Relaxed structures from a DFT study of the reaction O-InMe(dmp)* + NH3 → O-In(NH2)(dmp)* + CH4 (co-reactant's ligand exchange; following O-H* + InMe2(dmp) → O-InMe(dmp)* + CH4; the grafted In is bonded to one O of the surface; dmp = 3-dimethylaminopropyl) on α-cristobalite SiO2(101) with 4.9 single silanols per nm²

They can include metastable forms, forms that only their symmetry keeps from distorting, and reference structures, such as a clean host or a free molecule. Many lattices were held, and may come from another functional. Learned potentials proposed many of the starting structures, and made any amorphous part.

A slab (5 C, 29 H, 1 In, 2 N, 64 O and 32 Si atoms), relaxed in r2SCAN+rVV10 with the first 40 atoms held:
133
Lattice="12.8567 0 0 -2.0524 12.6918 0 0 0 25" pbc="T T F"
H 7.08 2.814 6
H 3.353 5.987 6
H -0.375 9.16 6
H 8.755 12.333 6
H 1.73 0.184 6.474
H 10.859 3.357 6.474
H 7.132 6.53 6.474
H 3.405 9.703 6.474
O 5.86 1.102 7.332
O 2.133 4.275 7.332
O 11.262 7.448 7.332
O 7.535 10.621 7.332
Si 6.589 2.542 7.355
Si 2.862 5.715 7.355
Si -0.866 8.888 7.355
Si 8.264 12.061 7.355
Si 2.254 0.294 7.843
O 9.266 0.518 7.774
Si 11.383 3.467 7.843
O 5.539 3.691 7.774
Si 7.656 6.64 7.843
O 1.812 6.864 7.774
Si 3.929 9.813 7.843
O 10.942 10.037 7.774
O 0 2.816 7.898
O 9.129 5.989 7.898
O 5.402 9.162 7.898
O 1.675 12.335 7.898
Si 5.232 0.017 8.345
O 2.383 1.84 8.29
Si 1.505 3.19 8.345
O 11.512 5.013 8.29
Si 10.634 6.363 8.345
O 7.785 8.186 8.29
Si 6.907 9.536 8.345
O 4.058 11.358 8.29
O 7.806 2.577 8.414
O 4.078 5.75 8.414
O 0.351 8.923 8.414
O 9.48 12.096 8.414
Si 10.776 11.237 8.849
Si 9.109 1.719 8.856
O 10.408 2.678 8.866
Si 5.378 4.893 8.856
O 6.682 5.848 8.866
Si 1.651 8.066 8.853
O 2.957 9.018 8.866
O -0.776 12.191 8.868
O 5.237 0.665 9.829
O 1.517 3.839 9.817
O 10.663 7.004 9.825
O 6.947 10.176 9.823
O 1.461 7.482 10.348
O 10.527 10.648 10.331
O 8.95 1.146 10.364
O 5.188 4.335 10.362
O 0.076 2.166 11.249
O 9.194 5.334 11.226
O 5.473 8.506 11.218
O 1.723 11.693 11.205
Si 4.552 0.417 11.276
Si 0.853 3.59 11.26
Si 9.981 6.752 11.257
Si 6.266 9.917 11.254
O -0.174 4.798 11.587
O 8.954 7.955 11.587
O 5.244 11.125 11.578
O 3.568 1.639 11.65
Si 11.059 10.838 11.848
Si 9.409 1.361 11.905
Si 5.645 4.539 11.904
Si 1.92 7.725 11.883
O -0.336 10.194 12.004
O 10.879 0.774 12.211
O 7.122 3.938 12.159
O 3.392 7.109 12.151
O 2.045 9.285 12.248
O -1.676 12.402 12.229
O 9.492 2.927 12.291
O 5.767 6.107 12.293
O 5.743 0.416 12.392
Si 12.45 1.111 12.393
O 2.013 3.638 12.376
Si 8.67 4.312 12.377
O 11.127 6.771 12.401
Si 4.938 7.488 12.37
O 7.413 9.939 12.398
Si 1.184 10.665 12.363
Si -0.392 5.921 12.735
Si 8.741 9.075 12.739
Si 5.019 12.256 12.707
O 8.338 0.561 12.829
Si 3.315 2.764 12.806
O 0.867 6.932 12.831
O 10.015 10.067 12.831
O 4.605 3.756 12.857
O 8.912 5.023 13.832
O 5.177 8.221 13.818
O 1.317 11.345 13.776
O -0.092 1.759 13.856
H 0.854 1.799 14.091
H 9.828 4.987 14.147
H 6.087 8.167 14.147
O 4.734 11.496 14.145
O 2.925 2.134 14.229
O -0.726 5.198 14.162
H 8.711 7.426 14.248
O 8.407 8.339 14.159
H 5.004 10.564 14.176
H -0.308 4.344 14.325
H 3.637 1.623 14.796
H -0.798 11.072 15.051
H 5.63 1.184 15.244
In 2.492 11.486 15.446
H 2.929 8.853 15.496
N 4.741 0.88 15.633
H -0.742 12.668 15.802
H 0.225 9.283 15.994
C -0.761 11.596 16.005
C 2.964 9.567 16.325
H 4.755 1.194 16.6
H -1.657 11.357 16.596
H 3.968 9.523 16.75
N 0.462 11.214 16.724
C 0.501 9.752 16.945
C 1.885 9.257 17.364
H 1.804 8.177 17.536
H -0.262 9.472 17.687
H 2.553 0.332 17.773
C 0.548 11.954 17.984
H 2.154 9.692 18.334
H 1.489 11.739 18.494
H -0.282 11.692 18.657

A slab (5 C, 29 H, 1 In, 2 N, 64 O and 32 Si atoms), relaxed in r2SCAN+rVV10 with the first 40 atoms held:
133
Lattice="12.8567 0 0 -2.0524 12.6918 0 0 0 25" pbc="T T F"
H 7.08 2.814 6
H 3.353 5.987 6
H -0.375 9.16 6
H 8.755 12.333 6
H 1.73 0.184 6.474
H 10.859 3.357 6.474
H 7.132 6.53 6.474
H 3.405 9.703 6.474
O 5.86 1.102 7.332
O 2.133 4.275 7.332
O 11.262 7.448 7.332
O 7.535 10.621 7.332
Si 6.589 2.542 7.355
Si 2.862 5.715 7.355
Si -0.866 8.888 7.355
Si 8.264 12.061 7.355
Si 2.254 0.294 7.843
O 9.266 0.518 7.774
Si 11.383 3.467 7.843
O 5.539 3.691 7.774
Si 7.656 6.64 7.843
O 1.812 6.864 7.774
Si 3.929 9.813 7.843
O 10.942 10.037 7.774
O 0 2.816 7.898
O 9.129 5.989 7.898
O 5.402 9.162 7.898
O 1.675 12.335 7.898
Si 5.232 0.017 8.345
O 2.383 1.84 8.29
Si 1.505 3.19 8.345
O 11.512 5.013 8.29
Si 10.634 6.363 8.345
O 7.785 8.186 8.29
Si 6.907 9.536 8.345
O 4.058 11.358 8.29
O 7.806 2.577 8.414
O 4.078 5.75 8.414
O 0.351 8.923 8.414
O 9.48 12.096 8.414
Si 10.777 11.238 8.85
Si 9.111 1.72 8.856
O 10.407 2.681 8.866
Si 5.376 4.892 8.86
O 6.68 5.848 8.865
Si 1.651 8.065 8.851
O 2.955 9.02 8.866
O -0.775 12.19 8.867
O 5.237 0.666 9.828
O 1.509 3.86 9.803
O 10.656 7.003 9.826
O 6.941 10.173 9.826
O 1.457 7.47 10.34
O 10.536 10.652 10.335
O 8.972 1.148 10.369
O 5.182 4.339 10.369
O 0.075 2.195 11.246
Si 0.847 3.625 11.248
O 9.154 5.36 11.228
O 5.457 8.514 11.23
O 1.702 11.729 11.222
Si 4.528 0.458 11.27
Si 9.963 6.766 11.256
Si 6.255 9.922 11.254
O 3.556 1.687 11.621
O -0.197 4.827 11.556
O 8.948 7.983 11.577
O 5.235 11.138 11.568
Si 9.42 1.387 11.912
Si 5.612 4.537 11.921
Si 1.906 7.726 11.875
Si 11.051 10.863 11.856
O -0.345 10.22 12.041
O 7.096 3.944 12.181
O 3.375 7.115 12.164
O 2.04 9.294 12.204
O -1.685 12.427 12.223
O 10.89 0.827 12.265
O 9.472 2.955 12.284
O 2.011 3.707 12.349
O 5.745 6.11 12.304
O 5.73 0.441 12.389
Si 12.472 1.152 12.41
Si 8.642 4.334 12.38
O 11.099 6.775 12.409
Si 4.92 7.492 12.38
O 7.397 9.952 12.404
Si 1.187 10.671 12.357
Si -0.41 5.929 12.724
Si 8.733 9.093 12.737
Si 5.012 12.282 12.679
O 8.334 0.579 12.822
Si 3.262 2.771 12.832
O 0.839 6.955 12.824
O 9.997 10.096 12.834
O 4.58 3.756 12.877
O 8.896 5.039 13.837
O 5.162 8.232 13.828
O 1.365 11.304 13.792
O -0.006 1.8 13.855
H 0.963 1.872 14.042
H 9.818 5.008 14.136
O -0.727 5.184 14.142
H 6.075 8.176 14.148
O 4.716 11.524 14.129
O 2.875 2.091 14.204
H 8.7 7.428 14.228
O 8.406 8.346 14.153
H 5.017 10.602 14.169
H -0.308 4.324 14.282
H 5.67 1.341 14.817
H 3.957 1.534 14.892
H -0.721 10.878 15.213
H -0.721 12.639 15.333
N 4.874 1.066 15.388
In 2.546 11.606 15.39
C -0.7 11.715 15.911
H 5.014 1.487 16.301
H 3.085 9.123 16.265
H -1.581 11.672 16.567
H 0.391 9.593 16.692
N 0.538 11.665 16.706
C 3.114 10.075 16.804
H 2.509 1.033 17.066
H 4.13 10.214 17.174
C 0.659 10.373 17.414
C 2.615 0.107 17.635
C 2.076 10.109 17.927
H 3.556 0.132 18.189
H -0.075 10.33 18.234
H 1.789 0.041 18.358
H 2.052 9.157 18.471
H 2.346 10.868 18.67
